## Mo(HBr)(NH₂)Br₂ on Mo/N-terminated β-Mo₂N(001)
rev-vdW-DF2 results
remark: some starts fell apart, so it may be short-lived
adsorbate N–H bond length: 1.03 Å